Calculated properties

rev-vdW-DF2 run on (2×1) Si(001) with H termination everywhere else, band of the rock of BH2 bonded to two Si (mixed with the twist of BH2 bonded to two Si; one mode per cell) at the reacting site after the step B2H6(g) → BH3* + BH3(g) (at the two atoms of one dimer (bare Si and bare Si)), lateral cell size 2.4 nm² (remark: not checked against measurements; the product may have lower forms) finished: infrared intensity (per cell, field normal to the surface) = 0.0 km/mol
rev-vdW-DF2 run on SiO2(101) (α-cristobalite, 4.9 single silanols/nm²), band of the Si-O stretch of OH bonded to Si (mixed with the motion of the slab's own bonds; the lower in wavenumber of 2 such; one mode per cell) at the reacting site after the step O-H* + Hf(MeCp)2Me(OMe) → O-Hf(MeCp)2(OMe)* + CH4, lateral cell size 1.6 nm² (remark: not checked against measurements; the product may have lower forms) finished: infrared intensity (per cell, field normal to the surface) = 65 km/mol
DFT-PBEsol run on HfO2(-111) (monoclinic, hydroxylated, terminal OH 2.3/nm², bridging OH 2.3/nm²), band of the bend of OH bonded to two Hf (mixed with the Hf-O stretch of OH bonded to two Hf; the 3rd highest in wavenumber of 3 such; one mode per cell) at the reacting site before the step O-HfCl3* + H2O → O-HfCl2(OH)* + HCl (earlier: HfCl4 binds at O-H and loses Cl as HCl), lateral cell size 1.3 nm² (remark: not checked against measurements) finished: infrared intensity (per cell, field normal to the surface) = 29 km/mol
rev-vdW-DF2 run on β-Si3N4(0001) covered with NH2 (6.0 nm⁻²) and NH (6.0 nm⁻²), band of the symmetric N-H stretch of hydrogen-bonded NH2 bonded to two Si (one mode per cell) at the reacting site after the step N-MoCl4* + NH3 → N-MoCl3(NH2)* + HCl (earlier: MoCl5 binds at N-H and loses Cl as HCl; one surface proton had also moved), lateral cell size 1.5 nm² (remark: not checked against measurements; the product may have lower forms) finished: infrared intensity (per cell, field normal to the surface) = 210 km/mol
rev-vdW-DF2 run on Ge(110) surface with all other sites capped by H, band of the umbrella of SiH3 bonded to Si (one mode per cell) at the reacting site after the step Si2H6(g) → Si2H5* + H* (at two bonded surface atoms (bare Ge and bare Ge)), lateral cell size 1.4 nm² (remark: not checked against measurements; the product may have lower forms) finished: infrared intensity (per cell, field normal to the surface) = 28 km/mol
rev-vdW-DF2 run on hydroxylated α-Al2O3(0001) (15.3 bridging OH/nm²), band of the bend of OH bonded to two Al (the highest in wavenumber of 5 such; one mode per cell) at the reacting site after the step O-H* + MoCl5 → O-MoCl4* + HCl, lateral cell size 1.4 nm² (remark: not checked against measurements; the product may have lower forms) finished: infrared intensity (per cell, field normal to the surface) = 0.3 km/mol